Calculated properties

a-InGaZnO (In:Ga:Zn = 1:4:1), O atom (bonded to 1 In and 2 Ga; 3.00 Å from the defect) at interstitial H (charge -1; as a hydroxyl; nearest metals Ga at 2.4 Å, Ga at 2.5 Å, Ga at 2.6 Å, Ga at 3.0 Å and In at 3.1 Å) by HSE06 on r2SCAN geometries (remark: such values missed their lab check; a learned potential made the glass; metals trap two of the electrons, and in HSE06 such forms are almost never as stable as charge +1) → ¹⁷O quadrupolar coupling constant C_Q 5.46 MHz
amorphous gallium zinc oxide with an atomic Ga:Zn ratio of 1:1, O atom (bonded to 2 Ga and 1 Zn; 3.99 Å from the defect) at interstitial H (charge -1; as H on metal; nearest metals Zn at 1.6 Å, Zn at 1.6 Å, Ga at 2.7 Å, Ga at 3.0 Å and Ga at 3.4 Å) by r²SCAN (remark: such values missed their lab check; a learned potential made the glass; usually not the lowest form at this charge; includes a lasting rearrangement of the glass) → ¹⁷O quadrupolar coupling constant C_Q 5.18 MHz, asymmetry parameter η of the electric field gradient tensor 0.19
amorphous indium gallium oxide with an atomic In:Ga ratio of 2:1, O atom (bonded to 3 In and 1 Ga; 3.11 Å from the defect) at interstitial H (charge +1; as a hydroxyl; nearest metals In at 2.5 Å, In at 2.6 Å, In at 2.8 Å, Ga at 2.8 Å and In at 3.1 Å) by LAK on r2SCAN geometries (remark: such values missed their lab check; a learned potential made the glass) → ¹⁷O quadrupolar coupling constant C_Q 3.94 MHz
amorphous indium zinc oxide with an atomic In:Zn ratio of 2:1, O atom (bonded to 2 In and 1 Zn; 3.79 Å from the defect) at interstitial H (charge -1; as a hydroxyl; nearest metals In at 2.4 Å, In at 2.5 Å, In at 2.6 Å, Zn at 2.6 Å and In at 2.9 Å) by r²SCAN (remark: such values missed their lab check; a learned potential made the glass; the structure isn't a minimum in HSE06; it may ionize in a larger cell; metals trap two of the electrons, and in HSE06 such forms are almost never as stable as charge +1; includes a lasting rearrangement of the glass) → ¹⁷O quadrupolar coupling constant C_Q 4.57 MHz, asymmetry parameter η of the electric field gradient tensor 0.47
a-InGaZnO (In:Ga:Zn = 2:3:1), O atom (bonded to 1 In and 3 Ga; to 1 In and 2 Ga without the defect; 3.67 Å from the defect) at an O vacancy holding one H (charge -1; as H on metal; the missing O was bonded to 1 In, 2 Ga and 1 Zn; nearest metals Ga at 1.6 Å, Ga at 1.8 Å, Zn at 2.5 Å, In at 2.8 Å and Ga at 3.3 Å) by r²SCAN (remark: such values missed their lab check; a learned potential made the glass; metals trap two of the electrons, and in HSE06 such forms are almost never as stable as charge +1) → ¹⁷O quadrupolar coupling constant C_Q -1.66 MHz, asymmetry parameter η of the electric field gradient tensor 0.66
In2O3 in the amorphous state, O atom (neighbours In at 2.04 Å (which has 4 O), In at 2.10 Å (5 O), In at 2.10 Å (6 O); 2.86 Å from the defect) at an O vacancy holding one H (charge +1; as H on metal; the missing O was bonded to 4 In; nearest metals In at 2.0 Å, In at 2.3 Å, In at 2.4 Å, In at 2.8 Å and In at 4.0 Å) by HSE06 on r2SCAN geometries (remark: such values missed their lab check; a learned potential made the glass; the sign means little, as η is near 1) → ¹⁷O quadrupolar coupling constant C_Q -4.83 MHz, asymmetry parameter η of the electric field gradient tensor 0.96
amorphous indium gallium oxide with an atomic In:Ga ratio of 1:5, O atom (bonded to 4 Ga; 3.89 Å from the defect) at interstitial H (charge +1; as a hydroxyl; nearest metals Ga at 2.4 Å, Ga at 2.5 Å, Ga at 2.9 Å, In at 3.0 Å and Ga at 3.1 Å) by LAK on r2SCAN geometries (remark: such values missed their lab check; a learned potential made the glass; includes a lasting rearrangement of the glass) → ¹⁷O quadrupolar coupling constant C_Q -2.10 MHz
amorphous indium gallium oxide with an atomic In:Ga ratio of 1:2, O atom (bonded to 2 In and 1 Ga; 3.88 Å from the defect) at interstitial H (charge -1; as a hydroxyl; nearest metals Ga at 2.5 Å, Ga at 2.5 Å, Ga at 2.5 Å, Ga at 2.6 Å and In at 2.8 Å) by LAK on r2SCAN geometries (remark: such values missed their lab check; a learned potential made the glass; metals trap two of the electrons, and in HSE06 such forms are almost never as stable as charge +1; includes a lasting rearrangement of the glass) → ¹⁷O quadrupolar coupling constant C_Q 3.90 MHz
a-InGaZnO (In:Ga:Zn = 10:1:1), O atom (bonded to 3 In and 1 Zn; to 3 In without the defect; 2.79 Å from the defect) at interstitial H (charge -1; as H on metal; nearest metals In at 1.8 Å, In at 2.8 Å, Zn at 2.9 Å, Ga at 3.2 Å and In at 3.2 Å) by r²SCAN (remark: such values missed their lab check; a learned potential made the glass; usually not the lowest form at this charge; includes a lasting rearrangement of the glass) → ¹⁷O quadrupolar coupling constant C_Q 2.63 MHz, asymmetry parameter η of the electric field gradient tensor 0.68
amorphous gallium zinc oxide with an atomic Ga:Zn ratio of 2:1, O atom (bonded to 2 Ga and 1 Zn; 3.35 Å from the defect) at interstitial H (charge -1; as a hydroxyl; nearest metals Ga at 2.5 Å, Zn at 2.5 Å, Ga at 2.5 Å, Ga at 2.7 Å and Ga at 2.8 Å) by r²SCAN (remark: such values missed their lab check; a learned potential made the glass; metals trap two of the electrons) → ¹⁷O quadrupolar coupling constant C_Q 5.30 MHz, asymmetry parameter η of the electric field gradient tensor 0.75
amorphous indium zinc oxide with an atomic In:Zn ratio of 1:2, O atom (bonded to 2 In and 2 Zn; 3.68 Å from the defect) at interstitial H (charge +1; as a hydroxyl; nearest metals Zn at 2.3 Å, In at 2.5 Å, In at 2.6 Å, In at 2.8 Å and In at 2.9 Å) by r²SCAN (remark: such values missed their lab check; a learned potential made the glass) → ¹⁷O quadrupolar coupling constant C_Q 2.96 MHz, asymmetry parameter η of the electric field gradient tensor 0.19
non-crystalline InGaZnO4 formed by cooling at 3 kelvin per picosecond, O atom (bonded to 1 In, 1 Ga and 2 Zn; 3.72 Å from the defect) at interstitial H (charge +1; as a hydroxyl; nearest metals Ga at 2.4 Å, Zn at 2.5 Å, In at 2.6 Å, In at 3.1 Å and Zn at 3.1 Å) by HSE06 on r2SCAN geometries (remark: such values missed their lab check; a learned potential made the glass) → ¹⁷O quadrupolar coupling constant C_Q -2.11 MHz
a-InGaZnO (In:Ga:Zn = 1:3:6), O atom (bonded to 1 In, 1 Ga and 1 Zn; 3.33 Å from the defect) at an O vacancy holding two H (charge +2; as one H on metal and a hydroxyl; the missing O was bonded to 3 In and 1 Zn; nearest metals In at 2.2 Å, In at 2.4 Å, Zn at 2.5 Å, In at 3.1 Å and In at 3.2 Å) by HSE06 on r2SCAN geometries (remark: such values missed their lab check; a learned potential made the glass) → ¹⁷O quadrupolar coupling constant C_Q 5.24 MHz
amorphous gallium zinc oxide with an atomic Ga:Zn ratio of 5:1, O atom (bonded to 2 Ga and 2 Zn; to 2 Ga and 1 Zn without the defect; 2.45 Å from the defect) at interstitial H (charge -1; as a hydroxyl; nearest metals Zn at 2.5 Å, Ga at 2.5 Å, Ga at 2.5 Å, Ga at 2.6 Å and Ga at 2.8 Å) by LAK on r2SCAN geometries (remark: such values missed their lab check; a learned potential made the glass; metals trap two of the electrons; includes a lasting rearrangement of the glass) → ¹⁷O quadrupolar coupling constant C_Q -2.71 MHz
amorphous gallium zinc oxide with an atomic Ga:Zn ratio of 1:2, O atom (bonded to 2 Ga and 2 Zn; 3.12 Å from the defect) at an O vacancy with one H 2.6 Å away (charge -1; as H on metal; the missing O was bonded to 4 Zn; the metals nearest to the vacant site are Zn at 1.5 Å, Zn at 1.6 Å, Zn at 1.8 Å, Zn at 2.1 Å and Zn at 3.5 Å) by HSE06 on r2SCAN geometries (remark: such values missed their lab check; a learned potential made the glass; metals trap two of the electrons, and in HSE06 such forms are almost never as stable as charge +1) → ¹⁷O quadrupolar coupling constant C_Q 2.33 MHz
amorphous indium zinc oxide with an atomic In:Zn ratio of 5:1, O atom (bonded to 2 In and 2 Zn; 2.91 Å from the defect) at an O vacancy holding two H (charge +2; as one H on metal and a hydroxyl; the missing O was bonded to 3 In; nearest metals In at 2.0 Å, In at 2.1 Å, In at 2.3 Å, Zn at 3.4 Å and In at 3.6 Å) by LAK on r2SCAN geometries (remark: such values missed their lab check; a learned potential made the glass) → ¹⁷O quadrupolar coupling constant C_Q 2.51 MHz
amorphous indium gallium oxide with an atomic In:Ga ratio of 3:1, O atom (bonded to 3 In and 1 Ga at 1.96 to 2.28 Å), defect-free, quenched sample 5 by HSE06 on r2SCAN geometries (remark: such values missed their lab check; a learned potential made the glass) → ¹⁷O quadrupolar coupling constant C_Q -2.80 MHz
amorphous indium gallium oxide with an atomic In:Ga ratio of 1:1, O atom (bonded to 3 In and 1 Ga; 3.28 Å from the defect) at an O vacancy (charge +2; the missing O was bonded to 3 In and 1 Ga; nearest metals In at 2.4 Å, In at 2.4 Å, Ga at 2.5 Å, In at 2.6 Å and Ga at 3.1 Å) by HSE06 on r2SCAN geometries (remark: such values missed their lab check; a learned potential made the glass; includes a lasting rearrangement of the glass) → ¹⁷O quadrupolar coupling constant C_Q -3.39 MHz